DFT results

Calculations on an As-on-S substitution (site 1 of 3) in trigonal S3SeZr2 in P3m1, #156 (8.33% As) with PBE+D3(BJ) (remark: doubtful) yield a cell spin magnetic moment of 0.210 μ_B and a maximum local spin moment of 0.034 μ_B.

With GGA-PBE, we obtain for the (111) surface of Li2O in Fm-3m (8.0 Å film) an electron affinity (EA) of 1.01 eV.